First-principles data

At the DFT (PBEsol) level, a (110) slab of indium metal (I4/mmm) (21.9 Å thick) (remark: doubtful) shows a density of states within about 0.2 eV of the Fermi energy of 0.530 states/eV per atom.
At the DFT (LDA) level, a (001) slab of C49 titanium disilicide (7.2 Å thick) shows a density of states within about 0.2 eV of the Fermi energy of 0.445 states/eV per atom.